DFT results

formula; space group; case; functional; γ_surf [J m-2]
tetragonal copper germanide; I4/mmm; (100) surface, 14.7 Å film; PET-MAD-S 1.6 (machine-learned potential); 1.31